DFT results

At the r2SCAN level, MnRuAs (P4/nmm) shows a D_calc of 8.05 g/cm3, a crystal binding energy relative to isolated atoms of 4.48 eV per atom and a density of states at the Fermi level of 0.443 per eV per atom.
At the r²SCAN+rVV10 level, TaC2O6 (Imma) shows a formation energy of -1.97 eV per atom.
According to HSE06, Cs2LiCu3F12 (R-3m) has a formation energy of -2.05 eV per atom.
According to HSE06, NaRuAlH6 (F-43m) has a calculated band gap of 1.91 eV.